## HfSSe, sheet
GGA-PBE results
E$_{vac}$ − E$_{CBM}$: 4.9 eV

## MgGeI$_4$, 2D form, on the lattice of CdGeI4
HSE results
E$_{vac}$ − E$_{CBM}$: 3.2 eV

## BiSbTe$_3$, 2D form, -1.5% biaxial strain in its plane
PBEsol+D3 results
remark: doubtful
E$_{vac}$ − E$_{CBM}$: 4.1 eV

## ordered ZrS$_{1.5}$Se$_{0.5}$, 2D form, -0.8% biaxial strain in its plane
GGA-PBEsol results
E$_{vac}$ − E$_{CBM}$: 5.8 eV

## ZnAl$_2$Se$_4$ (zinc aluminum selenide), 2D form, on the lattice of ZnAl2S4
HSE06@PBE results
E$_{vac}$ − E$_{CBM}$: 3.2 eV

## MnCdCl$_4$, 2D form, -2% uniaxial strain in its plane, at right angles to a shortest lattice vector
GGA-PBEsol results
E$_{vac}$ − E$_{CBM}$: 4.3 eV

## ordered W$_{0.25}$Mo$_{0.75}$S$_2$, 2D form, +4.5% uniaxial strain along a shortest lattice vector
HSE06@PBE results
E$_{vac}$ − E$_{CBM}$: 4.1 eV

## SnSb$_2$Te$_4$, 2D form, +0.75% biaxial strain in its plane
r²SCAN results
E$_{vac}$ − E$_{CBM}$: 4.3 eV

## InAgI$_2$, 2D form, +0.8% uniaxial strain along a shortest lattice vector
HSE06@PBE results
E$_{vac}$ − E$_{CBM}$: 3.2 eV

## NiIBr, 2D form, +4% biaxial strain in its plane
PBEsol+U results
remark: doubtful
E$_{vac}$ − E$_{CBM}$: 4.5 eV

## H$_3$OCl, 2D form
HSE results
E$_{vac}$ − E$_{CBM}$: 1.7 eV

## SnZnS2, sheet
r²SCAN results
remark: doubtful
E$_{vac}$ − E$_{CBM}$: 4.2 eV

## InI (indium(I) iodide), 2D form
LDA results
E$_{vac}$ − E$_{CBM}$: 2.9 eV

## GaS, sheet
GGA-PBEsol results
E$_{vac}$ − E$_{CBM}$: 3.8 eV

## BiSbI$_6$, 2D form, -2% uniaxial strain along a shortest lattice vector
LDA results
E$_{vac}$ − E$_{CBM}$: 3.9 eV

## GaSe, sheet, -1.5% uniaxial strain in its plane, at right angles to a shortest lattice vector
HSE06@PBE results
E$_{vac}$ − E$_{CBM}$: 3.6 eV